Simulation summary

Q: What does r²SCAN give for Cu$_{3}$In$_{4}$Ni$_{4}$Pt$_{4}$Sn$_{4}$ (Amm2, No. 38)?
A: The crystal density is 11.11 g/cm^3, the energy relative to competing phases is 75 meV atom⁻¹, the E$_{coh}$ per atom is 4.29 eV/atom and the DOS at the Fermi level is 0.38 per eV per atom.